DFT results

According to RPBE on rescaled r2SCAN geometries, an unsupported nanowire of diameter 1.59 nm with its axis along [0001], made of tungsten monocarbide in P-6m2 (modeled as a periodic W$_{27}$C$_{27}$ cell of 54 atoms) (remark: functionals differ widely on its moments) has a highest atom-resolved magnetic moment of 0.14 Bohr magnetons, a minimum local magnetic moment (negative if antiparallel to the largest) of -0.10 Bohr magnetons and a summed site magnetic moments Σm_i per 54-atom cell of 0.37 Bohr magnetons. According to DFT-r2SCAN, cleavage on the (0001) plane of CrSi2 in P6222 (C40 structure, cut between atomic planes 2.10 Å apart, with Cr and Si outermost on both sides) has a maximum local magnetic moment at large rigid separation of 2.03 Bohr magnetons. At the r2SCAN on rescaled PBEsol geometries level, a freestanding (0001) thin film (t = 0.79 nm) of cobalt metal in P6$_{3}$/mmc (4 layers of atoms, upper face decorated with ordered hydrogen adatoms at an areal density of 9.6 nm⁻²) shows a highest atom-resolved magnetic moment of 1.94 Bohr magnetons, a minimum local magnetic moment (negative if antiparallel to the largest) of -0.01 Bohr magnetons and a summed site magnetic moments Σm_i per 9-atom cell of 14.84 Bohr magnetons. According to DFT-r2SCAN, cleavage through a sheet of Os on Rh sites in the (111) plane of Rh in Fm-3m (4.0 Os per nm² or 1 per 4 primitive cells of the plane, neutral cell, cut between atomic planes 2.19 Å apart) (remark: r2SCAN probably overstates the clean faces' magnetism) has a maximum atomic moment m$_{max}$ at a rigid cleavage opening of 2.2 Å of 0.43 Bohr magnetons and a maximum local magnetic moment at large rigid separation of 0.41 Bohr magnetons. According to DFT-r2SCAN, a freestanding (0001) thin film (t = 0.23 nm) of titanium in P6$_{3}$/mmc (thickness of 1 atomic plane) (remark: magnetic here, unlike the bulk, perhaps spuriously) has a highest atom-resolved magnetic moment of 1.49 Bohr magnetons and a summed site magnetic moments Σm_i per 1-atom cell of 1.49 Bohr magnetons. According to PBEsol on rescaled r2SCAN geometries, an unsupported nanowire of diameter 0.63 nm with its axis along [111], made of triniobium aluminide in Pm-3n (modeled as a periodic Al$_{4}$Nb$_{12}$ cell of 16 atoms) (remark: partly reconstructed from the ideal cut; functionals differ widely on its moments; its moments gain little, and may vanish with more k-points) has a highest atom-resolved magnetic moment of 0.00 Bohr magnetons. At the PBEsol on rescaled r2SCAN geometries level, an unsupported nanowire of diameter 0.44 nm with its axis along [110], made of AlMo$_{3}$ in Pm-3n (modeled as a periodic Al$_{2}$Mo$_{5}$ cell of 7 atoms) (remark: functionals differ widely on its moments) shows a highest atom-resolved magnetic moment of 0.41 Bohr magnetons, a minimum local magnetic moment (negative if antiparallel to the largest) of -0.41 Bohr magnetons and a summed site magnetic moments Σm_i per 7-atom cell of 0.05 Bohr magnetons. According to RPBE on rescaled r2SCAN geometries, an unsupported nanowire of diameter 0.6 nm with its axis along [100], made of AlSc in Pm-3m (modeled as a periodic Al$_{3}$Sc$_{2}$ cell of 5 atoms) (remark: functionals differ widely on its moments) has a highest atom-resolved magnetic moment of 0.08 Bohr magnetons, a minimum local magnetic moment (negative if antiparallel to the largest) of 0.00 Bohr magnetons and a summed site magnetic moments Σm_i per 5-atom cell of 0.14 Bohr magnetons.